1. Ti$_{2}$GeO$_{6}$(001) slab (space group P4$_{2}$/mnm), film thickness 8.8 Å: r2SCAN+D3(BJ)-ATM surface energy γ 2.09 J m⁻²
2. V$_{3}$Cr$_{2}$(001) slab (space group I4/mmm), film thickness 14.5 Å: BEEF-vdW density of states N(E) averaged over approximately E$_{F}$ ± 0.2 eV 1.153 states/eV per atom
3. HfNb$_{2}$VN$_{4}$(11$\bar{2}$0) slab (space group P3m1), film thickness 5.9 Å: r2SCAN surface energy γ 2.41 J m⁻²
4. Co$_{2}$Pt$_{2}$Ni$_{3}$ (space group P$\bar{1}$): PBEsol V/N 11.9 Å^3/atom